Computed values

Within r²SCAN, the (110) surface plane of NNb₃Si (space group Cmcm) (6.3 Å thick layer) is found to have a specific surface energy of 2.41 J/m2.
The (311) surface plane of L12 MnNi₃ (space group Pm3̄m) (4.2 Å thick layer) was studied in PBEsol, where its specific surface energy equals 2.77 J/m2.
The (110) surface plane of Al₅AuRu₄ (space group P4/mmm) (8.6 Å thick layer) was studied in PBEsol, where its specific surface energy equals 2.11 J/m2.
Within HSE06, the (110) surface of ScZrRh2 (space group Fm-3m) (9.1 Å film) (remark: doubtful: it includes the strain energy of another functional's geometry) is found to have a specific surface energy of 1.48 J/m2.
The (100) surface plane of CoNi₂Pt (space group I4/mmm) (3.6 Å thick layer) was studied in HSE06 (remark: doubtful: it includes the strain energy of another functional's geometry), where its specific surface energy equals 1.64 J/m2.
Within PET-OMAD-S (machine-learned potential), the (110) surface plane of NbRu₂Zr (space group Fm3̄m) (9.0 Å thick layer) is found to have a specific surface energy of 1.96 J/m2.
Within r²SCAN+rVV10, the (010) surface plane of CoPTi (space group Pnma) (7.0 Å thick layer) is found to have a specific surface energy of 3.13 J/m2.
Within r²SCAN, the (11-20) surface of Mg2NiSi (space group P63/mmc) (10.2 Å film) is found to have a specific surface energy of 1.16 J/m2.
The (0001) surface plane of Ca₂Pd₆Si (space group R3̄m) (5.0 Å thick layer) was studied in HISS (remark: doubtful: it includes the strain energy of another functional's geometry), where its specific surface energy equals 1.05 J/m2.
The (110) surface plane of AlMoTi₂ (space group P4/mmm) (9.1 Å thick layer) was studied in MACE-MPA-0 (machine-learned potential), where its specific surface energy equals 2.00 J/m2.
The (100) surface plane of AuCu₂Zn (space group I4̄m2) (3.8 Å thick layer) was studied in PBEsol, where its specific surface energy equals 1.50 J/m2.
The (100) surface of Rh2ZnIn2 (space group P4/mbm) (6.5 Å film) was studied in vdW-DF2 (remark: doubtful: it includes the strain energy of another functional's geometry), where its specific surface energy equals 1.15 J/m2.